Calculated properties

We ran r²SCAN on α-ZrBa2F8 and found that its hole effective mass along the c axis is 31 m_e and its m*_h,b is 34 m_e.
We ran r²SCAN+U on VNbMnO6 (P2_1/m) and found that its hole effective mass along the c axis is 10 m_e and its m*_h,b is 16 m_e.
When Np2ScRb3Te6 (C2/m) is calculated with r²SCAN+rVV10, the hole eff. mass (9° from a) is 0.31 m_e, the m*_h,b is 1.6 m_e and the hole effective mass m_h* at 9° from the (001) normal is 1.7 m_e.
We ran r²SCAN+rVV10 on NiBSe3 (C2/m) and found that its m*_h,b is 0.40 m_e, its hole effective mass along [100] is 0.41 m_e and its hole effective mass m_h* normal to the (001) plane is 7.4 m_e.
When Al2Fe3Si3 (P-1) is calculated with r²SCAN, the hole effective mass at 20° from the normal to the ac plane is 0.51 m_e, the m* of holes at 23° from the c-axis is 0.63 m_e and the hole eff. mass (39° from bc-plane normal) is 1.3 m_e.
When LiMg4V3O12 (I-42d) is calculated with r²SCAN, the m* of holes parallel to the (001) plane is 10 m_e.
We ran r²SCAN on Sc2P3N7 (P-42_1m) and found that its m* of holes parallel to the (001) plane is 2.2 m_e and its hole effective mass along the c axis is 1.3 m_e.
When AgNaRb2Se2 (Ibam) is calculated with r²SCAN+rVV10, the hole effective mass along the c axis is 0.88 m_e, the hole effective mass along [100] is 1.2 m_e and the m*_h,b is 17 m_e.